First-principles data

1. FeCo<sub>8</sub> (I4/mmm, No. 139): PET-OMat-S (machine-learned potential) (remark: without LO-TO splitting) ω<sub>max</sub>(Γ) 248 cm⁻¹